Computed values

When monoclinic BeCdSeTe<sub>3</sub>Zn<sub>2</sub> (Cm) is calculated with hybrid DFT (HSE06), the calculated density is 5.447 g/cm^3, the average nearest-neighbor distance is 2.506 angstrom, the lattice constant a is 15.70 angstrom, the b-axis length is 4.227 angstrom, the unit-cell parameter c is 7.369 angstrom and the interaxial angle β in the conventional cell is 117.1 degrees. We ran DFT (r2SCAN) on monoclinic As<sub>2</sub>SSc<sub>3</sub> (C2/c) and found that its calculated density is 4.455 g/cm^3, its average nearest-neighbor distance is 2.695 angstrom, its lattice constant a is 6.618 angstrom, its b-axis length is 11.45 angstrom, its unit-cell parameter c is 6.612 angstrom and its interaxial angle β in the conventional cell is 109.5 degrees. When Cu5PdIn2SnSb (Pm) is calculated with DFT (r2SCAN), the calculated density is 8.583 g/cm^3, the average nearest-neighbor distance is 2.564 angstrom, the lattice constant a is 5.336 angstrom, the b-axis length is 4.274 angstrom, the unit-cell parameter c is 7.585 angstrom and the interaxial angle β in the conventional cell is 90.11 degrees. We ran DFT (r2SCAN) on monoclinic PdPt<sub>3</sub>Sc<sub>2</sub>Zn<sub>3</sub> (Cm) and found that its calculated density is 11.57 g/cm^3, its average nearest-neighbor distance is 2.669 angstrom, its lattice constant a is 8.507 angstrom, its b-axis length is 4.107 angstrom, its unit-cell parameter c is 8.306 angstrom and its interaxial angle β in the conventional cell is 104.7 degrees. When monoclinic NiPd<sub>2</sub>Si<sub>4</sub> (C2/m) is calculated with DFT (r2SCAN), the calculated density is 6.229 g/cm^3, the average nearest-neighbor distance is 2.344 angstrom, the lattice constant a is 11.52 angstrom, the b-axis length is 3.552 angstrom, the unit-cell parameter c is 5.025 angstrom and the interaxial angle β in the conventional cell is 95.50 degrees. We ran DFT (r2SCAN) on WInO4 (I41/a) and found that its calculated density is 8.256 g/cm^3, its average nearest-neighbor distance is 1.976 angstrom, its lattice constant a is 9.481 angstrom, its unit-cell parameter c is 6.491 angstrom and its average nearest-neighbor distance around In (CN = 6) is 2.187 angstrom. When triclinic Ge<sub>4</sub>S<sub>5</sub>Se<sub>7</sub>Sn<sub>4</sub> (P1) is calculated with r²SCAN+rVV10, the calculated density is 4.575 g/cm^3, the average nearest-neighbor distance is 2.368 angstrom, the lattice constant a is 6.931 angstrom, the b-axis length is 7.434 angstrom, the unit-cell parameter c is 10.82 angstrom and the nearest-neighbor distance averaged over Se atoms is 2.350 angstrom. When orthorhombic Ag<sub>4</sub>S<sub>3</sub>Sr<sub>2</sub>Te (Amm2) is calculated with hybrid DFT (HSE06), the calculated density is 5.940 g/cm^3, the average nearest-neighbor distance is 2.809 angstrom, the lattice constant a is 5.786 angstrom, the b-axis length is 5.724 angstrom, the unit-cell parameter c is 14.02 angstrom and the average nearest-neighbor distance around Te (CN = 4) is 2.847 angstrom. When KRbAg2O4 (Amm2) is calculated with DFT (r2SCAN), the calculated density is 4.200 g/cm^3, the average nearest-neighbor distance is 2.184 angstrom, the lattice constant a is 5.938 angstrom, the b-axis length is 4.367 angstrom, the unit-cell parameter c is 12.33 angstrom and the average nearest-neighbor distance around Rb (CN = 6) is 2.838 angstrom. We ran DFT (r2SCAN) on trigonal Ag<sub>3</sub>AuNi<sub>6</sub>Sn<sub>2</sub> (P3m1) and found that its calculated density is 9.696 g/cm^3, its average nearest-neighbor distance is 2.547 angstrom, its lattice constant a is 4.971 angstrom, its unit-cell parameter c is 8.883 angstrom and its average nearest-neighbor distance around Sn (CN = 9) is 2.739 angstrom. We ran hybrid DFT (HSE06) on orthorhombic BaGeMg (Pnma) and found that its calculated density is 4.577 g/cm^3, its average nearest-neighbor distance is 3.045 angstrom, its lattice constant a is 8.222 angstrom, its b-axis length is 4.806 angstrom, its unit-cell parameter c is 8.605 angstrom and its average nearest-neighbor distance around Mg (CN = 4) is 2.925 angstrom. In the lab, BaGeMg (anti-PbFCl type, P4/nmm) shows a density of 4.56 g/cm³ (from cell volume, X-ray). We ran DFT (r2SCAN) on hexagonal ordered Hf<sub>0.125</sub>Ti<sub>0.875</sub>S (P-6m2) and found that its calculated density is 5.266 g/cm^3, its average nearest-neighbor distance is 2.485 angstrom, its lattice constant a is 6.575 angstrom, its unit-cell parameter c is 6.487 angstrom, its average nearest-neighbor distance around Ti (CN = 6) is 2.492 angstrom and its average nearest-neighbor distance around Hf (CN = 6) is 2.532 angstrom. We ran DFT (PBEsol) on MgCdHg2Se4 (P-1) and found that its calculated density is 7.019 g/cm^3, its average nearest-neighbor distance is 2.533 angstrom, its lattice constant a is 4.406 angstrom, its b-axis length is 7.038 angstrom, its unit-cell parameter c is 13.28 angstrom and its average nearest-neighbor distance around Mg (CN = 4) is 2.617 angstrom. We ran hybrid DFT (HSE06) on rhombohedral AsO<sub>6</sub>PSc<sub>2</sub> (R3m) and found that its calculated density is 3.351 g/cm^3, its average nearest-neighbor distance is 1.781 angstrom, its lattice constant a is 5.694 angstrom, its unit-cell parameter c is 15.45 angstrom, its average nearest-neighbor distance around As (CN = 3) is 1.796 angstrom and its average nearest-neighbor distance around P (CN = 3) is 1.642 angstrom. When MnWIr6 (P-6m2) is calculated with DFT (r2SCAN) (remark: not the ground state), the calculated density is 20.32 g/cm^3, the average nearest-neighbor distance is 2.698 angstrom, the lattice constant a is 5.480 angstrom, the unit-cell parameter c is 4.375 angstrom, the average nearest-neighbor distance around W (CN = 12) is 2.723 angstrom and the average nearest-neighbor distance around Mn (CN = 12) is 2.717 angstrom. We ran r²SCAN+D3(BJ) on orthorhombic Mo<sub>2</sub>NbSe<sub>6</sub>Te<sub>2</sub>V (Imm2) and found that its calculated density is 6.588 g/cm^3, its average nearest-neighbor distance is 2.564 angstrom, its lattice constant a is 3.416 angstrom, its b-axis length is 26.65 angstrom, its unit-cell parameter c is 5.897 angstrom and its average nearest-neighbor distance around Nb (CN = 6) is 2.580 angstrom. When Ti2Co5Cu (I4/mmm) is calculated with DFT (r2SCAN) (remark: doubtful), the calculated density is 8.117 g/cm^3, the average nearest-neighbor distance is 2.516 angstrom, the lattice constant a is 5.200 angstrom, the unit-cell parameter c is 6.870 angstrom, the average nearest-neighbor distance around Cu (CN = 12) is 2.544 angstrom and the average nearest-neighbor distance around Co (CN = 12) is 2.544 angstrom. We ran DFT (PBEsol) on monoclinic CuMg<sub>3</sub>S<sub>2</sub>Te<sub>2</sub> (C2) and found that its calculated density is 3.714 g/cm^3, its average nearest-neighbor distance is 2.407 angstrom, its lattice constant a is 12.64 angstrom, its b-axis length is 6.167 angstrom, its unit-cell parameter c is 5.717 angstrom and its interaxial angle β in the conventional cell is 113.9 degrees. When monoclinic AuBa<sub>4</sub>CuIr<sub>2</sub> (Pm) is calculated with DFT (r2SCAN), the calculated density is 6.669 g/cm^3, the average nearest-neighbor distance is 2.886 angstrom, the average nearest-neighbor distance around Cu (CN = 3) is 2.509 angstrom and the average nearest-neighbor distance around Au (CN = 3) is 2.695 angstrom. We ran hybrid DFT (HSE06) on monoclinic GaInLu<sub>2</sub>O<sub>6</sub> (C2/m) and found that its calculated density is 9.231 g/cm^3, its average nearest-neighbor distance is 2.087 angstrom, its lattice constant a is 10.05 angstrom, its b-axis length is 3.114 angstrom, its unit-cell parameter c is 7.249 angstrom and its interaxial angle β in the conventional cell is 91.59 degrees. We ran DFT (r2SCAN) on orthorhombic Bi<sub>4</sub>CdMg<sub>3</sub>Na<sub>2</sub>Rb<sub>2</sub> (Fmm2) and found that its calculated density is 5.046 g/cm^3, its average nearest-neighbor distance is 3.165 angstrom, its lattice constant a is 9.591 angstrom, its b-axis length is 9.612 angstrom, its unit-cell parameter c is 17.68 angstrom and its average nearest-neighbor distance around Mg (CN = 4) is 2.990 angstrom. When trigonal Mg<sub>4</sub>NiO<sub>8</sub>Zn<sub>3</sub> (P3m1) is calculated with DFT (r2SCAN), the calculated density is 4.235 g/cm^3, the average nearest-neighbor distance is 1.968 angstrom, the lattice constant a is 6.546 angstrom, the unit-cell parameter c is 5.072 angstrom, the average nearest-neighbor distance around Zn (CN = 4) is 1.977 angstrom and the average nearest-neighbor distance around Ni (CN = 4) is 1.975 angstrom. We ran hybrid DFT (HSE06) on Mg6 S1 Se1 Te4 (C2, No. 5) and found that its calculated density is 4.486 g/cm^3, its average nearest-neighbor distance is 2.754 angstrom, its lattice constant a is 7.049 angstrom, its b-axis length is 12.20 angstrom, its unit-cell parameter c is 6.994 angstrom and its interaxial angle β in the conventional cell is 109.2 degrees. When rhombohedral CoFe<sub>6</sub>Mn<sub>2</sub> (R-3) is calculated with DFT (PBEsol), the calculated density is 8.610 g/cm^3, the average nearest-neighbor distance is 2.397 angstrom, the lattice constant a is 6.828 angstrom, the unit-cell parameter c is 7.221 angstrom, the average nearest-neighbor distance around Co (CN = 8) is 2.423 angstrom and the average nearest-neighbor distance around Mn (CN = 8) is 2.406 angstrom.